Computed values

amorphous In-Ga-O with In:Ga = 1:2, Ga atom (bonded to 4 O; to 6 O without the defect; 2.24 Å from the defect) at an O vacancy (charge +2; the missing O was bonded to 2 In and 1 Ga; nearest metals In at 2.1 Å, Ga at 2.2 Å, In at 2.5 Å, In at 2.9 Å and In at 3.1 Å) | DFT (r2SCAN) (remark: such values missed their lab check; a learned potential made the glass; includes a lasting rearrangement of the glass) | ⁷¹Ga QCC (C_Q) 17.3 MHz | quadrupolar asymmetry parameter ηQ 0.26
amorphous Ga-Zn-O with Ga:Zn = 1:5, Ga atom (bonded to 4 O; 2.98 Å from the defect) (the lower in shift of 2 such) at interstitial H (charge -1; as H on metal; nearest metals Zn at 1.6 Å, Zn at 1.7 Å, Zn at 2.7 Å, Zn at 2.9 Å and Zn at 3.0 Å) | DFT (r2SCAN) (remark: not checked against measurements; a learned potential made the glass; usually not the lowest form at this charge; includes a lasting rearrangement of the glass; without the cell's charged background, about 0.2 eV higher per unit of positive charge; with the core hole its sign may differ) | ΔEB(Ga 1s, initial state) with respect to the pristine-film Ga average 0.07 eV | initial-state gallium 1s core-electron binding energy minus that of the same atom without the defect 0.01 eV
(2×1)-reconstructed Si(100) surface with each dimer atom capped by a single H, band of the skeletal bend at CH bonded to two C (mixed with the C-C stretch of CH bonded to two C; 2 modes per cell) at the reacting site after the step Si-H* + SiPh(OMe)3 → Si-SiPh(OMe)2* + MeOH, 1.2 nm² cell | rev-vdW-DF2 (remark: the product may have lower forms) | intensity-weighted centroid of the harmonic frequencies 1013 cm⁻¹
In-Ga-Zn oxide (amorphous, 10:1:1 metal atomic ratio), O atom (bonded to 3 In; 2.80 Å from the defect) at an O vacancy (charge +2; the missing O was bonded to 3 In and 1 Ga; nearest metals Ga at 2.2 Å, In at 2.3 Å, In at 2.8 Å and Ga at 3.9 Å) | HSE06 on r²SCAN geometries (remark: such values missed their lab check; a learned potential made the glass; includes a lasting rearrangement of the glass; the sign means little, as η is near 1) | NQCC C_Q for ¹⁷O 2.60 MHz
amorphous Ga-Zn-O with Ga:Zn = 5:1, Ga atom (neighbours O at 1.87, 1.94, 1.95 and 1.97 Å; H at 1.74 Å; nearest metal Ga at 2.94 Å; 1.74 Å from the defect) at an O vacancy holding one H (charge +1; as H on metal; the missing O was bonded to 3 Ga; nearest metals Ga at 1.8 Å, Ga at 1.8 Å, Ga at 2.0 Å, Zn at 2.9 Å and Ga at 3.0 Å) | HSE06 on r²SCAN geometries (remark: such values missed their lab check; a learned potential made the glass) | ⁷¹Ga QCC (C_Q) 22.1 MHz | quadrupolar asymmetry parameter ηQ 0.41
gaseous TiCl(NH2)2, name: diamidochlorotitanium | binary-encounter-Bethe (BEB) theory on G0W0 levels//ωB97X-D3(BJ) (remark: not checked against measurements) | kiz (Maxwellian, Te = 2 eV) 4.7e-16 m³/s | kiz (Maxwellian, Te = 3 eV) 3.4e-15 m³/s | kiz (Maxwellian, Te = 5 eV) 2.1e-14 m³/s | kiz (Maxwellian, Te = 10 eV) 9.9e-14 m³/s
hexagonal lanthanum oxide, nitrogen incorporated on the oxygen sublattice neighboring nitrogen incorporated on the oxygen sublattice, charge +4, at a 4-fold site of O, Ci but nearly C2h symmetry, local vibrational mode: the only one, mainly a stretch of N-N | HSE06 at r²SCAN's lattice (remark: its lab check passed, but had no case like this) | harmonic frequency ω 2409 cm⁻¹
bare CoSi2(111), ending in a Si-Co-Si trilayer, ordered monolayer of the phosphonic acid C18H39O3P (R-PO(OH)2 → RPO3H* + ½ H2, R = octadecyl) | r²SCAN+rVV10 on rev-vdW-DF2 geometries (remark: not checked against measurements; a small difference, which magnifies errors; at one density or more, a proton has passed between the heads, so the equation gives their average form; at one density or more, includes a rearrangement of the surface) | ΔE per added molecule (3.28 → 4.10 molecules/nm², ΔE < 0 favorable) -5.2 eV
YAl3N4 (Cm), Pt on Al's site, an ordered alloy, on the 2a site with 4 N neighbours at a mean 1.95 Å | DD-RSH-CAM (remark: spin-orbit coupling matters here, and is left out; less sure for a partly filled d or f shell) | (+3/+2) thermodynamic transition level above the valence band edge 0.80 eV | (+3/+2) thermodynamic transition level below the conduction band edge 3.45 eV | (+2/0) thermodynamic transition level above the valence band edge 1.45 eV | (+2/0) thermodynamic transition level below the conduction band edge 2.81 eV | (0/−1) thermodynamic transition level above the valence band edge 2.24 eV | (0/−1) thermodynamic transition level below the conduction band edge 2.02 eV
hydroxylated m-HfO2(-111) with 2.3 terminal OH, 2.3 bridging OH and 2.3 H2O per nm², surface O atom (bonded to H and Hf, and to Hf of the adsorbate; donating an H bond to O; 0.3 Å below the adsorbate-free surface's top heavy atom; one of 2 alike) beside reacted Hf(NEtMe)4 (turned into C12H33HfN4 (with H from the slab, on Hf and O)), coverage 0.76 per nm² | r²SCAN ΔSCF on r²SCAN+rVV10 geometries (remark: its lab check passed, but had no case like this; other products may be lower) | BE(O 1s) relative to E_vac of the surface prior to adsorption (single-line experimental calibration) 535.73 eV | ΔEB(O 1s) relative to the substrate line 0.99 eV | O 1s initial-state shift vs. the substrate line 0.27 eV | final-state (screening) contribution to the O 1s binding energy shift from the substrate line 0.72 eV
α-AlF3(11-20), reaction AlI3* → Al vacancy + AlI3(g) at a top Al atom (originally bonded to 5 F), 1.39 nm² cell | r²SCAN+rVV10 (remark: not checked against measurements; a state may be metastable) | E_des of the etch product 2.64 eV
a-SiO2 (low density) containing one interstitial Co atom, charge +1, mean over cells' lowest sites | DFT (r2SCAN) (remark: the glass is a bond-switching model) | electrons lost by Co according to Bader charge analysis 0.81 e | N↑ − N↓ 2 μ_B
the reaction Al(CH3)* + H* → Al* + CH4* on Al-terminated D023-ZrAl3(110) | RPBE//rev-vdW-DF2 (remark: this method puts whole depositions too far uphill) | ΔrE for separately adsorbed species -0.13 eV
ZnInGaO4 (indium gallium zinc oxide) (#160), niobium incorporated on the indium sublattice, ordered model, charge +2, no free-carrier scattering, 1e20 defects/cm³, 300 K, relaxation-time approximation | r²SCAN + T-matrix and Boltzmann transport (remark: this method missed its lab check on dopants that give free carriers; the defect's scattering is probably a little low; the change in the bonds probably reaches beyond the atoms calculated; the real, disordered material conducts heat much less well) | cutoff phonon mean free path for 50% accumulation of κ_lat 190 nm
gas-phase reaction Al(CH3)3 + HBr → Al(CH3)2Br + CH4 | transition-state theory with Eckart tunneling on ωB97M-V//ωB97X-D3(BJ) (remark: this method missed its lab check on rates; overstated, as the saddle lies below the reactants) | log₁₀ reaction probability per collision (100 °C, high-pressure limit) -4.0 | log₁₀ reaction probability per collision (200 °C, high-pressure limit) -3.9 | log₁₀ reaction probability per collision (300 °C, high-pressure limit) -3.8 | log₁₀ reaction probability per collision (400 °C, high-pressure limit) -3.7
the gas-phase protolysis Ga(CH3)2(OH) + H2O → Ga(CH3)(OH)2 + CH4 | PBE0-D3(BJ)//ωB97X-D3(BJ) | H(products) − H(reactants) at 298 K -71.8 kJ mol⁻¹
polar orthorhombic (Pca21) Hf0.5Zr0.5O2 with Ba on 3.12% of the cation sites and compensating vacancies on 1.56% of the O sites, clamped to the polar phase's (111) plane at +1% biaxial strain, in its own lowest orientation, one quasi-random Zr16Hf15BaO63 cell | r²SCAN+rVV10 | ECN(Ba) 7.0 | mean bond length around Ba 2.604 Å | ECN(Hf) 6.6 | mean bond length around Hf 2.134 Å | ECN(Zr) 6.6 | mean bond length around Zr 2.148 Å
Cu (copper) (#225), ordered alloy with Bi substituting for 1 of 16 Cu atoms, neutral Cu15Bi cell of symmetry Im-3m | DFT (r2SCAN) | average lattice constant a (per host unit cell) 3.678 Å
luzonite Ga3AlAs4 (P-43m), Ba on Ga's site, an ordered alloy | hybrid DFT (HSE06) (remark: not checked against measurements) | highest thermodynamically stable charge state 1 e | lowest thermodynamically stable charge state -1 e
wurtzite aluminum nitride, beryllium incorporated on the aluminum sublattice neighboring carbon incorporated on the nitrogen sublattice, in its lowest form at each charge | hybrid DFT (HSE06) (remark: a doubtful electronic state; not checked against measurements) | ΔEf (q = 0) at a hydrostatic volume change ΔV/V0 = -1.5% 17 meV | ΔEf (q = 0) at a hydrostatic volume change ΔV/V0 = +1.5% -23 meV | strain-induced shift in formation energy under -2% in-plane biaxial strain on (001), charge state q = 0 61 meV | strain-induced shift in formation energy under +2% in-plane biaxial strain on (001), charge state q = 0 -80 meV | ΔE_form (-1% strain, uniaxial stress ∥ [100], q = 0, most stable orientation) 2 meV | ΔE_form (+1% strain, uniaxial stress ∥ [100], q = 0, most stable orientation) -22 meV
amorphous Ga-Zn oxide (Ga:Zn = 1:2), O atom (of a hydroxyl; neighbours Ga at 1.90 Å (which has 4 O), Ga at 2.24 Å (5 O), Zn at 2.28 Å (4 O); H at 0.979 Å; 0.98 Å from the defect) at interstitial H (charge +1; as a hydroxyl; nearest metals Ga at 2.4 Å, Zn at 2.5 Å, Zn at 2.5 Å, Zn at 2.7 Å and Zn at 2.7 Å) | DFT (r2SCAN) (remark: not checked against measurements; a learned potential made the glass; includes a lasting rearrangement of the glass; without the cell's charged background, about 0.2 eV higher per unit of positive charge; with the core hole its sign may differ) | ΔEB(O 1s, initial state) with respect to the pristine-film O average 0.81 eV | initial-state oxygen 1s core-electron binding energy minus that of the same atom without the defect 0.93 eV
In-Ga-Zn oxide (amorphous, 1:2:1 metal atomic ratio), Zn atom (bonded to 4 O at 1.87 to 2.02 Å), defect-free, quenched sample 8 | HSE06 on r²SCAN geometries (remark: such values missed their lab check; a learned potential made the glass) | ⁶⁷Zn NQCC (C_Q) -23.4 MHz
CH3CH(ads) → CH3C(ads) + H(ads) on the Rh(100) surface | optB88-vdW//rev-vdW-DF2 (remark: the same calculation in rev-vdW-DF2 missed its lab check) | activation barrier relative to the adsorbed reactant 0.08 eV
bare Mo(110) slab, surface Mo atom (bonded to 10 Mo, and to Al of the adsorbate; 0.1 Å below the adsorbate-free surface's top heavy atom) beside intact adsorbed AlMeCl2, coverage 0.89 per nm² | RPBE ΔSCF on r²SCAN+rVV10 geometries (remark: its lab check passed, but had no case like this; at best metastable, as a reacted form is lower) | Mo 3d5/2 core-level binding energy (CLBE, Fermi-level reference, aligned to one measured peak) 227.45 eV | ΔEB(Mo 3d5/2) relative to the substrate line -0.45 eV
TaN(111)/Ir(111) contact (N-terminated rock-salt TaN, fcc Ir), listed from the bottom up, matched at 3:4 surface cells, strained by up to 0.5%, each crystal's close-packed rows turned from the last one's by 30° | LAK + Landauer transport (remark: the same calculation in r2SCAN missed its lab check on sharp joins of pure metals; an idealized interface; a layer is distorted or partly rebuilt) | resistance–area product (RA) 9.78 fΩ m² | average electron reflection probability R from the lower TaN side 94.2 % | mean electron reflection probability for incidence from the upper Ir 94.8 % | Landauer conductance per unit area 0.09665 ×10¹⁵ S/m²
clean β-Ga2O3(010) surface, Si atom (in SiH3; bonded to 3 H, and to O of the surface) of reacted SiH4 (split into SiH3 (on O) and H (on Ga)), coverage 0.73 per nm² | r²SCAN+rVV10 (remark: the surface is metastable, as it has a lower form; other products may be lower) | shortest Si–H bond length 1.48 Å | longest Si–H bond 1.49 Å | Si(adsorbate)-O(surface) bond distance 1.67 Å | height h above the top non-H atom of the adsorbate-free slab 1.5 Å
γ-InSe (R3m) with Cl on 3.12% of the Se sites (5.3×10²⁰ cm⁻³), bulk layered crystal, periodic array of neutral dopants, site beside 3 In (in its layer's upper half, along z), at the undoped r2SCAN+rVV10 lattice, no spin-orbit coupling | HSE06 on r²SCAN+rVV10 geometries (remark: not checked against measurements; the sampled k-points may miss some valleys) | electron Fermi energy (EF − Ec) with the donors replaced by host atoms and their electrons compensated by jellium 0.820 eV
reaction 2 WO2Cl2(g) → W(s) + WOCl4(g) + 3/2 O2(g) | CCSD(T) with measured sublimation enthalpies | enthalpy change of the reaction at 298 K 7.83 eV
CH3* on p-cymene-precovered Ru(0001) (0.6 cymene/nm²), 1.59 nm² cell, cymene: p-cymene | rev-vdW-DF2 | shortest C–Ru bond length between adsorbate and surface 2.27 Å | d_C–H of the adsorbed species 1.12 Å
4H-silicon carbide (#186), ruthenium incorporated on the silicon sublattice, on the hexagonal site of Si, net spin 0 μB at charge 0 and 1 μB at charge -1 | DD-r²SCAN (remark: such values missed their lab check) | luminescence band width at 0 K for capture of a hole by the defect with charge -1 0.38 eV
bixbyite indium oxide (#206), tin incorporated on the indium sublattice neighboring a fluorine interstitial defect, in its lowest form at each charge | hybrid DFT (HSE06) (remark: not checked against measurements) | V_rel (q = 0) 4.1 Å^3 | lower bound over defect orientations of the formation energy change per unit tensile biaxial strain in the (001) plane, defect charge 0 -53 meV/% | max. slope of formation energy vs. (001) biaxial tensile strain across orientational variants of the defect, charge 0 -36 meV/% | rate of change of the formation energy with uniaxial-stress tensile strain along [110], q = 0, lowest value over orientations -48 meV/% | strain derivative of the defect formation energy for uniaxial stress along [110] (tensile strain positive), charge state 0, maximum over defect orientations 18 meV/%
reaction Ni(tmeda)Cl2* → NiCl2* + tmeda* on Ni/Si-terminated NiSi(111) precovered with 7.8 Ni per nm², 1.54 nm² cell, tmeda: tetramethylethylenediamine | optB88-vdW//rev-vdW-DF2 (remark: the same calculation in rev-vdW-DF2 missed its lab check on clean surfaces' barriers; the path may rise further; only an estimate, as no saddle converged) | transition-state energy relative to the gas-phase reactant -2.51 eV